Simulation summary

formula	symmetry	case	method	remark	result
AgSbSeS2	Cm	-	PBEsol	-	density of states within about 0.4 eV of the Fermi energy 0.407 states/eV per atom; E_mix (ref. AgSbSe3 and AgSbS3, both C2/m) 6.586 meV/atom
Ga3Al2P4Sb	Cm	-	PBEsol	-	calculated lowest direct band-gap energy E_dir 0.911 eV
In3P2As	P-4m2	substitutional gallium on the indium site (Ga_In) (site 2 of 3), on 1 of 24 sublattice sites	MACE-MPA-0 (machine-learned potential)	-	energy of substitution -0.20 eV
ScAl2N3	Cm	neutral fluorine in an interstitial position (F_i), pure-element reservoirs, 36-atom supercell	SevenNet-l3i5+D3(BJ) (machine-learned potential)	-	energy of formation -1.37 eV
NbVB2	Pm	-	PBEsol+DMFT	-	maximum long-time d-shell magnetic moment in the paramagnetic phase 0.074 Bohr magnetons; max. d-shell μ_inst 1.765 Bohr magnetons; quasiparticle mass enhancement 1/Z 1.150
Fe8Co2Pd4CuNi	I4/mmm	-	MACE-MPA-0 (machine-learned potential)	-	ΔHf 0.02 eV atom⁻¹
gadolinium sesquicarbide	I-43d	substitutional barium on the gadolinium site (Ba_Gd), 6.25% Ba doping	r2SCAN	-	density of states within about 0.4 eV of the Fermi energy 0.363 states/eV per atom; electron spin polarization in an energy window around EF -22.42 %; net μ_spin per cell 106.6 Bohr magnetons; largest atomic spin magnetic moment 7.032 Bohr magnetons
YPd9In2	P4/mmm	neutral palladium-site vacancy (V_Pd) (site 2 of 4), calculated in a cell of 24 atoms	r2SCAN+SOC	-	density of states within about 0.4 eV of the Fermi energy 0.574 states/eV per atom
CaAuAs	P31m	neutral Au vacancy, 27-atom cell	PBEsol	-	density of states within about 0.4 eV of the Fermi energy 0.220 states/eV per atom
Co8MnAl3Ga4	Pm-3m	-	r2SCAN	-	density of states within about 0.4 eV of the Fermi energy 0.494 states/eV per atom; electron spin polarization in an energy window around EF 30.82 %; largest atomic spin magnetic moment 3.386 Bohr magnetons; E_mix (ref. Co2MnGa and Co2AlGa, both Fm-3m) 4.484 meV/atom
PdTl2Br6	Fm-3m	-	PBEsol	-	G_VRH 8.31 GPa; E_Hill 22.09 GPa; single-crystal elastic constant C11 28.76 GPa; single-crystal elastic constant C12 17.96 GPa; single-crystal elastic constant C44 11.09 GPa; highest Γ-point phonon frequency of the simulation cell 263.6 cm-1
bismuth manganese trioxide	Pnma	(100) facet, thickness t = 8.4 Å	HSE06	doubtful: it includes the strain energy of another functional's geometry	surface energy γ 0.26 J m⁻²
La2Sc2Bi2P	I4/mmm	-	HSE06	-	calculated electronic band gap 0.00 eV
RbBaHgBi	F-43m	(110) surface, 5.9 Å film	r2SCAN	-	conduction band minimum below the vacuum level 1.78 eV
beta-PdCu	-	substitutional antimony on the palladium site (Sb_Pd), on 1 of 16 sublattice sites	r2SCAN	-	energy of substitution -0.39 eV
K2NiF4-type calcium orthosilicate	-	substitutional tin on the calcium site (Sn_Ca), on 1 of 10 sublattice sites	HSE06	-	calculated widest gap in the density of states around EF 4.863 eV; calculated energy gap between occupied and unoccupied states 4.863 eV